MgY2GeN4 (I-42m) by vdW-DF-cx -> elastic constant C33 96.93 GPa, elastic constant C44 43.85 GPa, polycrystalline Poisson's ratio ν (Hill average) 0.397, polycrystalline longitudinal elastic wave velocity v_l 5.324 km/s, aggregate shear-wave velocity V_S 2.199 km/s, elastic-constant Debye temperature T_D 299.0 K
Lu₄Au₃Li intermetallic (No. 123) by HSE06 -> elastic constant C33 89.27 GPa, elastic constant C44 39.69 GPa, polycrystalline Poisson's ratio ν (Hill average) 0.269, polycrystalline longitudinal elastic wave velocity v_l 2.997 km/s, aggregate shear-wave velocity V_S 1.685 km/s, elastic-constant Debye temperature T_D 197.8 K
Ba3ZnO4 (R-3c) by PBEsol -> elastic constant C33 105.0 GPa, elastic constant C44 32.36 GPa, polycrystalline Poisson's ratio ν (Hill average) 0.311, polycrystalline longitudinal elastic wave velocity v_l 4.475 km/s, aggregate shear-wave velocity V_S 2.345 km/s, elastic-constant Debye temperature T_D 297.6 K
GaB2NSb2 (P3m1) by PBEsol -> elastic constant C33 246.3 GPa, elastic constant C44 56.79 GPa, polycrystalline Poisson's ratio ν (Hill average) 0.231, polycrystalline longitudinal elastic wave velocity v_l 5.689 km/s, aggregate shear-wave velocity V_S 3.364 km/s, elastic-constant Debye temperature T_D 439.9 K
V3Mo5 (P4/mmm) by PBEsol -> elastic constant C33 456.6 GPa, elastic constant C44 78.69 GPa, polycrystalline Poisson's ratio ν (Hill average) 0.320, polycrystalline longitudinal elastic wave velocity v_l 6.549 km/s, aggregate shear-wave velocity V_S 3.370 km/s, elastic-constant Debye temperature T_D 462.4 K
yttrium gallium aluminum carbide Y₂GaAlC (No. 123) by PBEsol -> elastic constant C33 195.7 GPa, elastic constant C44 79.38 GPa, polycrystalline Poisson's ratio ν (Hill average) 0.212, polycrystalline longitudinal elastic wave velocity v_l 6.155 km/s, aggregate shear-wave velocity V_S 3.720 km/s, elastic-constant Debye temperature T_D 460.6 K
VTa4MoC6 (P-3m1) by PBEsol -> elastic constant C33 560.0 GPa, elastic constant C44 262.2 GPa, polycrystalline Poisson's ratio ν (Hill average) 0.234, polycrystalline longitudinal elastic wave velocity v_l 7.113 km/s, aggregate shear-wave velocity V_S 4.190 km/s, elastic-constant Debye temperature T_D 631.9 K
ordered InP₀.₅Sb₀.₅ (No. 160) by LDA -> elastic constant C33 104.6 GPa, elastic constant C44 22.72 GPa, polycrystalline Poisson's ratio ν (Hill average) 0.302, Vickers hardness (empirical model) 3.871 GPa, polycrystalline longitudinal elastic wave velocity v_l 4.081 km/s, aggregate shear-wave velocity V_S 2.175 km/s
Ti3Se2 (I4/mmm) by BEEF-vdW -> elastic constant C33 30.80 GPa, elastic constant C44 12.30 GPa, polycrystalline Poisson's ratio ν (Hill average) 0.208
hafnium zirconium tin carbide HfZrSnC (No. 164) by PBEsol -> elastic constant C33 261.8 GPa, elastic constant C44 105.2 GPa, polycrystalline Poisson's ratio ν (Hill average) 0.233, polycrystalline longitudinal elastic wave velocity v_l 5.290 km/s, aggregate shear-wave velocity V_S 3.123 km/s, elastic-constant Debye temperature T_D 398.6 K
copper magnesium arsenide CuMgAs (No. 186) by PBEsol -> elastic constant C33 84.17 GPa, elastic constant C44 7.28 GPa, polycrystalline Poisson's ratio ν (Hill average) 0.331
Mg₄RhAu intermetallic (No. 123) by PBEsol -> elastic constant C33 68.27 GPa, elastic constant C44 65.62 GPa, polycrystalline Poisson's ratio ν (Hill average) 0.259, polycrystalline longitudinal elastic wave velocity v_l 4.409 km/s, aggregate shear-wave velocity V_S 2.514 km/s, elastic-constant Debye temperature T_D 319.9 K
strontium lanthanum gold phosphide SrLaAu₂P₂ (No. 164) by PBEsol -> elastic constant C33 110.4 GPa, elastic constant C44 39.04 GPa, intraband plasma frequency ω_p (isotropic average) 2.464 eV, bare in-plane plasma frequency ω_p,ab 2.862 eV, c-axis Drude plasma frequency 1.355 eV, direction-averaged resistivity scaling figure of merit (ρ_0λ) 30.66 10⁻¹⁶ Ω m²
lanthanum copper zinc nitride La₂CuZnN (No. 123) by HSE06 -> elastic constant C33 142.4 GPa, elastic constant C44 45.31 GPa, maximum zone-centre vibrational frequency of the computational cell 604.6 1/cm, polycrystalline Poisson's ratio ν (Hill average) 0.265, polycrystalline longitudinal elastic wave velocity v_l 4.583 km/s, aggregate shear-wave velocity V_S 2.594 km/s
Nb₈Ag intermetallic (No. 139) by PBEsol -> elastic constant C33 259.3 GPa, elastic constant C44 48.52 GPa, polycrystalline Poisson's ratio ν (Hill average) 0.386, polycrystalline longitudinal elastic wave velocity v_l 5.145 km/s, aggregate shear-wave velocity V_S 2.215 km/s, elastic-constant Debye temperature T_D 287.0 K
cesium copper carbide CsCuC₂ (No. 123) by HISS+SOC -> elastic constant C33 259.8 GPa, elastic constant C44 1.10 GPa, polycrystalline Poisson's ratio ν (Hill average) 0.304
W₂NiAl₃ intermetallic (No. 166) by HSE06 -> elastic constant C33 497.3 GPa, elastic constant C44 139.6 GPa, polycrystalline Poisson's ratio ν (Hill average) 0.221, polycrystalline longitudinal elastic wave velocity v_l 6.252 km/s, aggregate shear-wave velocity V_S 3.740 km/s, elastic-constant Debye temperature T_D 516.8 K
Nb₃W₅ intermetallic (No. 119) by PBEsol -> elastic constant C33 455.8 GPa, elastic constant C44 99.53 GPa, polycrystalline Poisson's ratio ν (Hill average) 0.316, polycrystalline longitudinal elastic wave velocity v_l 5.243 km/s, aggregate shear-wave velocity V_S 2.721 km/s, elastic-constant Debye temperature T_D 358.1 K
lead gallium aluminum telluride PbGaAlTe₄ (No. 125) by PBEsol -> elastic constant C33 75.55 GPa, elastic constant C44 20.25 GPa, polycrystalline Poisson's ratio ν (Hill average) 0.268, polycrystalline longitudinal elastic wave velocity v_l 2.969 km/s, aggregate shear-wave velocity V_S 1.671 km/s, elastic-constant Debye temperature T_D 176.4 K
anti-K2NiF4-type Ca₄As₂O by r²SCAN -> elastic constant C33 119.2 GPa, elastic constant C44 41.52 GPa, polycrystalline Poisson's ratio ν (Hill average) 0.206, polycrystalline longitudinal elastic wave velocity v_l 6.022 km/s, aggregate shear-wave velocity V_S 3.665 km/s, elastic-constant Debye temperature T_D 425.4 K
V₅Co intermetallic (No. 123) by PBEsol -> elastic constant C33 340.2 GPa, elastic constant C44 45.04 GPa, polycrystalline Poisson's ratio ν (Hill average) 0.383, polycrystalline longitudinal elastic wave velocity v_l 6.394 km/s, aggregate shear-wave velocity V_S 2.783 km/s, elastic-constant Debye temperature T_D 404.5 K
LaCuZnGa₂ intermetallic (No. 119) by PBEsol -> elastic constant C33 131.6 GPa, elastic constant C44 48.31 GPa, polycrystalline Poisson's ratio ν (Hill average) 0.280, polycrystalline longitudinal elastic wave velocity v_l 4.547 km/s, aggregate shear-wave velocity V_S 2.514 km/s, elastic-constant Debye temperature T_D 315.9 K
Ga3NPSb (P3m1) by PBEsol -> elastic constant C33 155.1 GPa, elastic constant C44 30.01 GPa, polycrystalline Poisson's ratio ν (Hill average) 0.314, polycrystalline longitudinal elastic wave velocity v_l 4.722 km/s, aggregate shear-wave velocity V_S 2.459 km/s, elastic-constant Debye temperature T_D 304.2 K
CaRhAl₅ intermetallic (No. 123) by PBEsol -> elastic constant C33 162.0 GPa, elastic constant C44 71.76 GPa, polycrystalline Poisson's ratio ν (Hill average) 0.202, polycrystalline longitudinal elastic wave velocity v_l 6.851 km/s, aggregate shear-wave velocity V_S 4.189 km/s, elastic-constant Debye temperature T_D 526.6 K